{"formula": "Cu5Si", "sg": "P-62m, hexagonal", "case": "-2% strain applied along the [11-20] axis", "xc": "r2SCAN", "density of states within about 0.2 eV of the Fermi level [states/eV per atom]": 0.289, "energy relative to the unstrained cell [meV/atom]": 1.765, "uniaxial stress, positive in tension [GPa]": -1.863}
{"formula": "GeIrTa", "sg": "F-43m, cubic", "case": "-1% biaxial strain parallel to (110)", "xc": "r2SCAN", "lowest optical phonon at the zone centre (negative if imaginary) [cm⁻¹]": 180.0, "mean electronic relative permittivity": 16.41, "long-wavelength refractive index (mean over directions)": 4.051}
{"formula": "Cd2MgO3", "sg": "P-3m1, trigonal", "case": "+0.75% biaxial strain parallel to (0001)", "xc": "PET-OMat-S (machine-learned potential)", "mean lattice thermal conductivity at 300 K [W/(m K)]": 4.118, "lattice thermal conductivity across the c axis at 300 K [W/(m K)]": 4.207, "lattice thermal conductivity along the c axis at 300 K [W/(m K)]": 3.940, "mean lattice thermal conductivity at 300 K with a single isotope of each element [W/(m K)]": 4.158}
{"formula": "HfO4Sn", "sg": "I4_1/amd, tetragonal", "xc": "HSE06", "theoretical band gap [eV]": 4.24}
{"formula": "AsSbSiZn", "sg": "I2_12_12_1, orthorhombic", "xc": "r2SCAN", "hole mass (harmonic mean over directions) [m_e]": 0.137, "highest zone-centre vibration of the computed cell [cm⁻¹]": 366.6, "energy of mixing from ZnSiAs2 and ZnSiSb2 in the I-42d structure [meV/atom]": 36.05}
{"formula": "Cu2ZnSiO4", "sg": "C2/m", "xc": "vdW-DF", "remark": "doubtful", "hole mass (harmonic mean over directions) [m_e]": 2.352}
{"formula": "Sr2AuO2I", "sg": "R-3m", "xc": "r²SCAN+D3(BJ)", "remark": "without LO-TO splitting", "highest zone-center phonon frequency [cm-1]": 596}
{"formula": "Na2Pd3O4", "sg": "Immm", "case": "-2% uniaxial strain along [001]", "xc": "PBEsol", "energy relative to the unstrained cell [meV/atom]": 1.713, "uniaxial stress, positive in tension [GPa]": -2.305}
{"formula": "P2Ru2Sc", "sg": "I4/mmm, tetragonal", "xc": "r²SCAN-L", "volume [Å³/atom]": 14.8}
{"formula": "Al2TaZn", "sg": "I-4m2, tetragonal", "xc": "HISS", "elastic constant C13 [GPa]": 63.94, "elastic constant C33 [GPa]": 267.4, "elastic constant C44 [GPa]": 112.2, "Poisson's ratio (Hill average)": 0.217, "longitudinal speed of sound in a polycrystal [km/s]": 5.791, "transverse speed of sound in a polycrystal [km/s]": 3.480}
{"formula": "AuCuMgTi", "sg": "F-43m, cubic", "xc": "PET-MAD-S 1.6 (machine-learned potential)", "formation energy [eV/atom]": -0.28}
{"formula": "CuIrPt", "sg": "P4/nmm, tetragonal", "xc": "r2SCAN", "formation energy [eV/atom]": -0.05}